Simulation summary

| formula | symmetry | case | theory | remark | result |
|---|---|---|---|---|---|
| amorphous In-Ga-Zn oxide (In:Ga:Zn = 1:1:2) | - | Zn atom (with a share of the trapped electrons; neighbours O at 1.95, 2.05 and 2.16 Å; nearest metal Ga at 2.39 Å; 3.61 Å from the defect) at an O vacancy holding one H (charge -1; as H on metal; the missing O was bonded to 1 Ga and 2 Zn; nearest metals Zn at 1.6 Å, Zn at 1.9 Å, Ga at 2.0 Å, Zn at 2.9 Å and Ga at 3.3 Å) | r²SCAN | not checked against measurements; a learned potential made the glass; it may ionize in a larger cell; metals trap two of the electrons, and in HSE06 such forms are almost never as stable as charge +1; without the cell's charged background, about 0.2 eV higher per unit of positive charge; with the core hole its sign may differ | initial-state Zn 1s core-level binding energy shift relative to the Zn average in the defect-free film 0.69 eV; defect-induced initial-state shift in the Zn 1s binding energy of the same atom 0.46 eV |
| amorphous SiO₂ with a surface OH density of 4.1 nm⁻² | - | band of the antisymmetric C-H stretch of CH2 bonded to C and N (2 modes per cell) at the reacting site after the step O-H* + Hf(NEtMe)4 → O-Hf(NEtMe)3* + HNEtMe, lateral cell size 1.5 nm² | rev-vdW-DF2 | such values missed their lab check in r2SCAN+rVV10; one small patch, and a learned potential made the glass; the product may have lower forms | intensity-weighted mean harmonic frequency 2885 cm-1 |
| amorphous HfO2 | - | reaction Hf-O + H2 → Hf-H + H-O of one molecule with one Hf-O bond, at one 2 Å bond picked as typical, with the attacked Hf bonded to 5 O, and the leaving O to 4 Hf at angles of 102°, 108° and 123° to the bond | rev-vdW-DF2 on r²SCAN+rVV10 geometries | barely checked against measurements; a learned potential made the glass; other bonds change too; probably about 0.2 eV too low, to judge by coupled cluster on molecules; the search is unsure in glasses with a metal; the attacked bond doesn't fully break; a higher saddle may lie on the way | barrier height ΔE‡ relative to the infinitely separated molecule and glass 2.04 eV |
| cation-codoped polar orthorhombic Hf₀.₅Zr₀.₅O₂ containing Al (12.5% of cation sites) and Nb (12.5% of cation sites) | - | unstressed, a single quasi-random Hf₁₂Zr₁₂Al₄Nb₄O₆₄ supercell, uniform P reversal in which polar and spacer layers trade places | HSE06 on r²SCAN+rVV10 geometries | not checked against measurements; may be too low, as this method's own top may lie elsewhere | ferroelectric switching energy barrier 0.3 meV per formula unit |
| zinc-blende InP | F-43m | vacancy of In next to interstitial H, charge -2, atom: P with 1 H at 1.42 Å and 3 In at 2.56 Å, 1.4 Å from the defect | PBEsol ΔSCF on r²SCAN geometries | such values missed their lab check, which had only other elements; one k-point can split like atoms by about 0.3 eV | P 2p core-electron binding energy shift (ΔCEBE) relative to the pristine lattice -0.03 eV |
| oxygen-deficient Mg-doped rutile TiO₂ (1 Ti-site Mg and 1 O vacancy in 8 f.u.) | - | most stable configuration found, (110)-oriented film, -2% in-plane biaxial strain, Cm symmetry, axes of the ideal rutile cell, a ≤ b, monodomain, fixed strain, 0 K | r²SCAN+rVV10 with PBEsol's Born charges and ε∞ | this method missed its lab check; for one orientation of the dopants; the cell is polar, so this may be a frozen ferroelectric's response; undoped rutile TiO2 comes out much too soft | mean zero-frequency dielectric permittivity ε(0) 46.3; static dielectric constant εs normal to the film plane 65.8; total (electronic + ionic) dielectric constant along a 48.0; static dielectric constant along b 48.0; εc(0) 43.0 |
| dissociation of adsorbed C₆H₆ into adsorbed cyclo[CCHCHCHCHCH] and adsorbed H on Ru(0001) | - | - | rev-vdW-DF2 | not checked against measurements | ΔE_rxn (species adsorbed separately) 0.28 eV |
| isolated Ca⁰–Tc⁰ atom pair | - | lowest-energy electronic state found | scalar-relativistic r²SCAN | - | energy spacing of the two most stable electronic configurations identified at an interatomic distance of 1.6 Å 0.86 eV; energy spacing of the two most stable electronic configurations identified at an interatomic distance of 1.8 Å 0.16 eV; energy spacing of the two most stable electronic configurations identified at an interatomic distance of 2 Å 0.83 eV; energy spacing of the two most stable electronic configurations identified at an interatomic distance of 2.2 Å 0.54 eV |
| niobium monoarsenide (NbAs) | I4₁md, #109 | freestanding [100]-oriented nanowire, 0.81 nm in diameter,, 10 atoms per unit cell, composition Nb₅As₅ | RPBE on rescaled r²SCAN geometries | this method missed its lab check on elements' work functions | Φ 4.02 eV |
| β-trisilicon tetranitride | - | interstitial Au atom (Auᵢ), ground-state structure at each charge state q | r²SCAN | not checked against measurements | V_rel (q = 0) 5.5 Å3 |
| reaction Ti(N(CH3)2)(Cp)* → Ti(Cp)* + N(CH3)2* on Si-terminated C49-TiSi2(021) (axes a < c < b) | - | - | rev-vdW-DF2 | this method puts whole depositions too far uphill | ΔE_rxn (species adsorbed separately) -0.87 eV |
| a-InGaZnO₄ (cooling rate 270 K/ps) | - | O atom (bonded to 1 In and 3 Zn; 2.89 Å from the defect) at an O vacancy (charge 0; the missing O was bonded to 2 In and 2 Zn; nearest metals In at 1.4 Å, Zn at 2.0 Å, Zn at 2.0 Å, Zn at 3.3 Å and Ga at 3.3 Å) | LAK on r²SCAN geometries | such values missed their lab check; a learned potential made the glass; the structure isn't a minimum in HSE06; includes a lasting rearrangement of the glass | nuclear quadrupole coupling constant C_Q of ¹⁷O -3.71 MHz |
| isolated C⁰–Au⁰ atom pair | - | pair energy minus the sum of the isolated-atom energies, lowest state found | scalar-relativistic r²SCAN | not checked against measurements | pair interaction energy at an interatomic distance of 0.2 Å 7471.1 eV; pair interaction energy at an interatomic distance of 0.25 Å 4609.4 eV; pair interaction energy at an interatomic distance of 0.3 Å 3019.1 eV; pair interaction energy at an interatomic distance of 0.35 Å 2037.4 eV; pair interaction energy at an interatomic distance of 0.4 Å 1416.8 eV; pair interaction energy at an interatomic distance of 0.45 Å 1015.7 eV |
| CH₂NCH adsorbed on Si-terminated t-MoSi₂(112) | - | - | rev-vdW-DF2 | - | smallest bond length between C of the adsorbate and Si of the surface 1.91 angstrom; smallest bond length between N of the adsorbate and Si of the surface 1.87 angstrom; length of the C–H bond in the adsorbed state 1.10 angstrom; longest C–N bond in the adsorbed species 1.47 angstrom |
| monoclinic-phase HfO₂(010) capacitor with Mo(110) electrodes and 5.6 excess O atoms per nm² | - | O atom (bonded to 3 Hf at 2.03 to 2.15 Å; 3.9 Å into the monoclinic HfO2(010) from the electrode's outer plane) in a stack | r²SCAN ΔSCF | atoms' shifts narrowly missed their lab check; one small model of the interface; the oxide's binding energies are probably too high | O 1s CEBE (zero at EF, scale calibrated to one measured line) 530.68 eV |
| cubic boron nitride | - | interstitial Mg atom (Mgᵢ) | HSE06 | a lower state may be missing; this method missed its lab check on levels | zero-phonon line for hole capture in charge state +1 3.58 eV; Franck-Condon shift dFC for capture of a hole by a center of charge +1 1.30 eV; average vibrational quantum for hole capture by a center of charge +1 87 meV; lower limit of the Huang-Rhys parameter for hole capture at q = +1 15.0; classical NMP hole-capture barrier (initial charge state +1) 1.01 eV; PL peak position for radiative hole capture by the +1 charge state 2.28 eV |